## atomic H on Al–Rh-terminated RhAl(110) in the presence of 5.9 adsorbed AlCl per nm², surface cell area 1.01 nm²
rev-vdW-DF2 results
d(H_ads–Rh_surf), shortest: 1.83 angstrom